We ran r²SCAN on the lithium thallium fluoride LiTl4F5 (#87) and found that its principal component of the electric field gradient at the lithium site is -0.068 ×10²¹ V/m², its (Vxx − Vyy)/Vzz at the Li site is 0.00, its magnitude of the Li quadrupole coupling constant is 0.066 MHz, its highest NQR transition frequency for Li is 0.033 MHz, its principal component of the electric field gradient at the thallium site is 6.44 ×10²¹ V/m² and its (Vxx − Vyy)/Vzz at the Tl site is 0.68. When intermetallic Ba2InGa3 (#69) is calculated with r²SCAN, the principal component of the electric field gradient at the indium site is 3.79 ×10²¹ V/m², the (Vxx − Vyy)/Vzz at the In site is 0.03, the magnitude of the In quadrupole coupling constant is 70.7 MHz and the highest NQR transition frequency for In is 11.8 MHz. When intermetallic WIr2Zn (#123) is calculated with r²SCAN, the principal component of the electric field gradient at the tungsten site is 1.41 ×10²¹ V/m², the (Vxx − Vyy)/Vzz at the W site is 0.00, the principal component of the electric field gradient at the zinc site is -0.27 ×10²¹ V/m², the (Vxx − Vyy)/Vzz at the Zn site is 0.00, the magnitude of the Zn quadrupole coupling constant is 0.796 MHz and the highest NQR transition frequency for Zn is 0.239 MHz. We ran r²SCAN+rVV10 on CsHI6 (#2) and found that its principal component of the electric field gradient at the cesium site is 3.34 ×10²¹ V/m², its (Vxx − Vyy)/Vzz at the Cs site is 0.78, its magnitude of the Cs quadrupole coupling constant is 0.277 MHz, its highest NQR transition frequency for Cs is 0.055 MHz, its principal component of the electric field gradient at the hydrogen site is 0.46 ×10²¹ V/m² and its (Vxx − Vyy)/Vzz at the H site is 0.18.